Calculated properties

Crystal; Space group; Theory; Result
SnCdAs₂; Pmn2₁, #31; DFT (PBEsol); "DOS near E_F (about ±0.4 eV) 0.110 states/eV per atom; total energy with respect to the I4̄2d-ordered phase 42.89 meV per atom"
V₂Mo₃HfN₆; P3m1, #156; DFT (PBEsol); DOS near E_F (about ±0.4 eV) 0.431 states/eV per atom